| Formula | Space group | System | Method | Remark | Result |
|---|---|---|---|---|---|
| monoclinic hafnium(IV) oxide | No. 14 | Ir in an interstitial position (Irᵢ), spin-1/2 center with charge +2 and approximate inversion symmetry (Ci) | DD-PBE0 on HSE06 geometries | - | spin population summed over all Hf atoms 0.00 electrons; spin population summed over all Ir atoms 0.77 electrons; spin population summed over all O atoms 0.23 electrons |
| uncovered (110) face of molybdenum | - | band of the W-F stretch of F bonded to Mo and W (2 modes per cell) at the reacting site before the step WF5* → WF4* + F* (earlier: WF6 dissociates at its bond to F), in-plane cell area of 1.1 nm² | GGA-PBEsol | such values missed their lab check in r2SCAN+rVV10 | intensity-weighted mean harmonic frequency 499 cm^-1 |
| reaction O2* → 2 O* on Ru(10-15) precovered with 2.2 tmm per nm² | - | 1.35 nm² cell, tmm: trimethylenemethane | optB88-vdW//rev-vdW-DF2 | the same calculation in rev-vdW-DF2 missed its lab check on clean surfaces' barriers; the layer rearranges into a lower form than its reference; an adsorbed state may be short-lived; it may split as it lands; counts from the reactant's rearranged layer; the search may have missed a lower arrangement of the layer; no saddle was found on the path | E_max(proposed path) − E(adsorbed reactant) 0.00 eV |
| hydroxyl-terminated α-Al₂O₃(0001) at a bridging OH coverage of 15.3 nm⁻² | - | surface O atom (bonded to 2 Al, and to Ga of the adsorbate; accepting an H bond from O; level with the adsorbate-free surface's top heavy atom) beside the adsorbed product of the step O-H* + GaEt3 → O-GaEt2* + C2H6, adsorbed at an areal density of 0.73/nm² | r²SCAN ΔSCF on r²SCAN+rVV10 geometries | its lab check passed, but had no case like this; the product may have lower forms | O 1s chemical shift referenced to the substrate's own O 1s line -0.34 eV; O 1s initial-state shift vs. the substrate line -0.32 eV; screening component of the substrate-referenced oxygen 1s binding-energy shift -0.02 eV |
| (100) silicon substrate, originally bare with buckled dimers in a p(2×2) pattern, that has taken up 1.7 × 10¹⁴ Br atoms cm⁻² | - | recoil ejection of Br from the surface, single trajectory, topmost Br bonded to 1 surface Si atom and given 4.976 eV of kinetic energy along the outward normal, 1.18 nm² supercell, T = 0 K | r²SCAN molecular dynamics | - | spin moment inside the atomic spheres of the bromine at 16 fs 0.00 μB; spin moment inside the atomic spheres of the bromine at 34.28 fs 0.00 μB; spin moment inside the atomic spheres of the bromine at 52.32 fs 0.00 μB; spin moment inside the atomic spheres of the bromine at 80.14 fs 0.00 μB; spin moment inside the atomic spheres of the bromine at 111.94 fs 0.41 μB; spin moment inside the atomic spheres of the bromine at 147.71 fs 0.42 μB |
| gaseous TiPh(OMe)3 | - | name: trimethoxo(phenyl)titanium | G0W0@ωB97X-D3(BJ)//ωB97X-D3(BJ) | not checked against measurements | binding energy of occupied level 1, counted from the highest, with levels of like energy grouped 8.7 eV; binding energy of occupied level 2, counted from the highest, with levels of like energy grouped 9.2 eV; binding energy of occupied level 3, counted from the highest, with levels of like energy grouped 10.4 eV; binding energy of occupied level 4, counted from the highest, with levels of like energy grouped 10.8 eV; binding energy of occupied level 5, counted from the highest, with levels of like energy grouped 11.2 eV; binding energy of occupied level 6, counted from the highest, with levels of like energy grouped 11.7 eV |
| GaAlSb₂ | No. 115 | Ru-for-Al substitution (Ru_Al), ordered alloy, elemental reference states for all atomic chemical potentials | rev-vdW-DF2 with HSE06 band edges | not checked against measurements | energy of defect formation with the Fermi level at the gap centre 2.24 eV; stable charge state q at midgap EF 1 e |
| unpassivated Ta(110) surface | - | reaction MoCl4* → MoCl3* + Cl* (further dissociation; following MoCl5 → MoCl4* + Cl*; the grafted Mo is bonded to four Ta of the surface), A = 1.23 nm² per surface cell | RPBE//r²SCAN+rVV10 | not checked against measurements; a lower path may exist; other bonds change too; the starting surface has a lower form | activation energy of the reverse reaction 0.49 eV |
| ordered inverse spinel dizinc stannate | No. 91 | Ta-for-Zn substitution (Ta_Zn), at the 4a Wyckoff position with 6 O nearest neighbours, average distance 2.13 Å | r²SCAN with HSE06 band edges + a polaron self-interaction correction | a lower state may be missing; an unsure finite-size correction; such peaks were too low in GaN | emission peak energy for radiative hole capture in charge state +2 1.85 eV |
| dangling bond on twofold Al-coordinated O with H added near the interface between amorphous Al₂O₃ and a WSe₂ monolayer | - | 1.3 Å deep in a-Al₂O₃, measured from interface 1 | HSE06+D3(BJ) | one site in one model; the defect moves or rebonds away from this site; a lower structure may be missing; not checked against measurements | E_bind (free H atom reference, >0 = bound), EF = E_VBM of single-layer WSe₂ 3.75 eV; Eb relative to an isolated H atom (positive if bound), EF at midgap of monolayer WSe₂ 2.88 eV; energy to remove the bound H as a free atom, with EF at the CBM of monolayer WSe₂ 2.00 eV |
| clean β-Si₃N₄(0001) slab | - | surface Si atom (bonded to 4 N; 0.6 Å below the adsorbate-free surface's top heavy atom) beside reacted SF6 (split into F2S (on N) and 4 × F (on Si)), adsorbed at an areal density of 0.67/nm² | PBEsol ΔSCF on r²SCAN+rVV10 geometries | its lab check passed, but had no case like this; the surface is metastable, as it has a lower form; other products may be lower | binding energy Eb of the silicon 2p3/2 level with respect to the vacuum level of the surface without adsorbates (calibrated to one measured line) 107.35 eV; Si 2p3/2 chemical shift referenced to the substrate's own Si 2p3/2 line 0.63 eV |
| hexagonal gallium mononitride | - | Ge–Mn complex (Ge_Ga–Mn_Ga), total spin moment of 4 μB in the +1 charge state and 5 μB in the 0 charge state | HSE06 + one-dimensional multiphonon theory | other routes probably dominate; such values missed their lab check badly, and real capture can be far faster | electron trapping cross-section at 300 K, direct multiphonon mechanism, trap charge +1 before capture 2.7e-20 cm²; electron trapping cross-section at 150 K, direct multiphonon mechanism, trap charge +1 before capture 1.8e-20 cm²; electron trapping cross-section at 450 K, direct multiphonon mechanism, trap charge +1 before capture 7.3e-20 cm²; direct multiphonon rate coefficient for electron capture at T = 300 K into the defect with initial charge q = +1 7.1e-13 cm³/s; Eσ for electron capture near 300 K, initial charge state q = +1 0.05 eV |
| a 3-atom Nb cluster on a free monolayer of MoS2, with one top S in 16 missing | - | lowest heaped or upright form | r²SCAN+rVV10 | - | smallest Nb-Nb separation within the cluster 2.15 Å; d_min(S_surf) 2.44 Å; cluster charge by Bader (QTAIM) partitioning 1.42 e; cluster-projected net spin moment, Hirshfeld scheme 0.9 μB; E_adh (vs. isolated cluster at its as-adsorbed geometry, positive if bound) 7.12 eV |
| C dangling bond (backed by three Si, a C adatom over a second-layer C) near the interface of SiO2 on the polar faces of 4H-SiC (model 2) | - | 0.5 Å into the amorphous SiO2 from interface 1, the Si face, (0001), of 4H-SiC against SiO2, total charge 0, reaction: C• + H2 → C-H + H | HSE | one path at one site in one model; this method missed its lab check | asymptotic reaction energy (separated reactants to separated products) -0.15 eV |
| hafnium zirconate | No. 4 | Pb-for-Hf substitution (Pb_Hf), chemically ordered alloy | r²SCAN with HSE06 band edges | spin-orbit coupling matters here, and is left out; the host's gap may be too narrow | trap level Et − Ev (0/2-) 2.98 eV; trap depth Ec − Et (0/2-) 2.72 eV |
| α-gallium sesquioxide | - | C-for-O substitution (C_O), charge state -1, 1 unpaired electron, free-carrier scattering neglected, defect concentration 1 × 10²⁰ cm⁻³ | PBEsol (partly with r²SCAN force constants) + T-matrix and Boltzmann transport | the same calculation in r2SCAN missed its lab check on dopants that give free carriers; the defect's scattering is probably a little low; leaves out scattering by the defect's spin or reorientation; the change in the bonds probably reaches beyond the atoms calculated | lattice thermal conductivity perpendicular to the c axis at 300 K 14.3 W/m·K; lattice contribution to the thermal conductivity in the c direction at 300 K 14.7 W/m·K |
| monoclinic ZrO2 | P21/c | Ga on Zr's site, charge 0, spin 1/2, about C1 symmetry, nucleus: Zr with 7 O at 2.03 to 2.28 Å, 2.28 Å from the atom with the most spin | HSE | a lower, rearranged state exists; the isotropic part is numerically unsure by about 3 MHz; the isotropic part lacks core polarization | a_iso(⁹¹Zr) 9.77 MHz |
| dipalladium silicide | No. 189 | Nb in solid solution, chemical potentials bounded by the elemental phases or spontaneous vacancy formation, competing compounds not considered | PBEsol on r²SCAN geometries | not checked against measurements; a lower, disordered structure isn't counted; this route is in doubt | equilibrium interstitial diffusion activation energy Q in the Pd-rich limit, measured from its lowest-energy site 4.03 eV; equilibrium interstitial diffusion activation energy Q in the Si-rich limit, measured from its lowest-energy site 4.19 eV |
| interstitial-type H defect near the interface of an orthorhombic HfO₂(100) layer on non-crystalline SiO₂ | - | within amorphous SiO₂, 1.9 Å off interface 1, attached to 1 O in charge state q = +1, to 1 Si in charge state q = -1 | HISS | one site in one model; the H stays a proton, with its electrons on the stack's own atoms; its depth differs with its charge; the same calculation in HSE06 missed its lab check | effective correlation energy U for defect charge q = 0 -3.26 eV |
| initially bare Ge(100), with buckled dimers (p(2×2)), after adsorbing 6.3 HCl per nm² | - | reaction HCl(g) → HCl(surface, split or whole), 1.28 nm² cell | HSE06//r²SCAN+rVV10 | r2SCAN+rVV10 missed its lab check on metals; a rebuilt layer, which a real surface needn't reach | interval-averaged reaction energy (coverage from 4.7/nm² to the current coverage) -0.30 eV |
| 4H-carborundum | - | Be–F complex (Be_Si–Fᵢ), 4H polytype, charge 0, spin 1/2, on the hexagonal site of Si, about Cs symmetry, nucleus: Si with 4 C at 1.88 to 1.89 Å, 4.54 Å from the atom with the most spin | r²SCAN on HSE06 geometries | - | atomic spin population (Voronoi partitioning) 0.009 electrons |
| bare (001) surface of C54-TiSi₂ | - | C atom (bonded to 2 C and 2 Co) of intact adsorbed dicobalt hexacarbonyl tert-butylacetylene, adsorbed at an areal density of 0.64/nm² | r²SCAN ΔSCF on r²SCAN+rVV10 geometries | its lab check passed, but had no case like this; the thin slab distorts; the surface is metastable, as it has a lower form; partly dissociated, with a bond stretched by over 18% | BE(C 1s) relative to the Fermi edge with single-line experimental calibration 283.60 eV |
| α-cristobalite SiO₂(101) with a single-silanol density of 4.9 nm⁻² | - | band of the O-H stretch of weakly hydrogen-bonded OH bonded to Si (the higher in wavenumber of 2 such; one mode per cell) at the reacting site before the step Ga-O-H* + HfCl4 → Ga-O-HfCl3* + HCl (earlier: GaMe3 binds at O-H and loses Me as CH4, then H2O replaces the grafted group's Me with OH, releasing CH4 (twice)), in-plane cell area of 1.6 nm² | rev-vdW-DF2 | - | mean length of the bonds involved in the stretch 0.976 Å |
| P on Ru's site in amorphous Ru70Ta30 | - | mean over sites | PBEsol on r²SCAN geometries | not checked against measurements; a learned potential made the glass | ΔE_sub, reference: bulk P, bulk Ru -1.52 eV |
| diffusion of the pair of substitutional P and a vacancy on Al sites along the Σ5 (310)[001] symmetric tilt grain boundary in θ-CuAl2 | - | - | GGA-PBEsol | not checked against measurements | migration energy barrier in the [001] direction 1.46 eV; migration energy barrier in the [1-30] direction 2.08 eV; migration barrier along the easiest direction, referenced to bulk 0.63 eV; migration barrier in the easiest direction minus the bulk's, plus the segregation energy -0.73 eV |
| single Na adatom on monolayer MoSe₂ | - | - | HSE06+D3(BJ)//r²SCAN+rVV10 | the same calculation in r2SCAN+rVV10 missed its lab check on metal adatoms | adatom binding energy relative to the free atom (negative = bound) -1.311 eV |
| Ti5Si3 | P63/mcm | He migration by the interstitial mechanism, at the highest saddle for diffusion along [001], He next to 6 Ti | r²SCAN | rough, from a coarse k-mesh | relaxation volume 5.7 Å³ |
| amorphous Ta₂O₅ with 4.7 OH/nm² | - | reaction O-Hf(NMe2)3* + H2O → O-Hf(NMe2)2(OH)* + HNMe2 (co-reactant's ligand exchange; following O-H* + Hf(NMe2)4 → O-Hf(NMe2)3* + HNMe2; the grafted Hf is bonded to one O and one OH of the surface), A = 1.27 nm² per surface cell | HSE06-D3(BJ)//r²SCAN+rVV10 | r2SCAN+rVV10 missed its lab check on barriers; a barrierless path may exist; a lower path may exist; one patch of a glass that a learned potential made; the starting surface has a lower form | Ea from the adsorbed state 0.02 eV; TS energy vs. separated reactants -0.64 eV |
| ruthenia | No. 136 | P bound to the Ru vacancy, P coordination: 6 O, incl. E_f(V_Ru) vs. elemental Ru, P source: P2 gas | r²SCAN | not checked against measurements; run without spin, though r2SCAN would give the crystal moments | dissolution energy neglecting zero-point vibrations -2.78 eV; E_sol (with ZPE) -2.72 eV |
| the reaction Sc(N(CH3)2)3* → Sc(CH3NCH2)(N(CH3)2)2* + H* on Al/Sc-terminated Al3Sc(111) precovered with 5.4 C2H5 per nm² | - | 2.03 nm² cell | RPBE//rev-vdW-DF2 | the barrier may be too high, as the path starts above the reactants' lowest state | apparent activation barrier, referenced to the gas-phase reactant 2.25 eV |
| amorphous In-Ga oxide (In:Ga = 2:1) | - | O atom (bonded to 3 In and 1 Ga at 1.92 to 2.30 Å), defect-free, quenched sample 7 | LAK on r²SCAN geometries | such values missed their lab check; a learned potential made the glass | oxygen-17 quadrupolar coupling C_Q 3.08 MHz |
| wurtzite zinc monoxide | - | Co-for-Zn substitution (Co_Zn), neutral charge state, spin moment 3 μB, defect density 1×10²⁰ cm⁻³, orientationally averaged | HSE06 (partly with r²SCAN force constants) + T-matrix and Boltzmann transport | the same calculation in r2SCAN missed its lab check; leaves out scattering by the defect's spin or reorientation; the change in the bonds probably reaches beyond the atoms calculated | κL (300 K, boundary MFP 20 nm) 10.9 W/m·K; κL (300 K, boundary MFP 100 nm) 22.4 W/m·K; κL (300 K, boundary MFP 1000 nm) 39.2 W/m·K |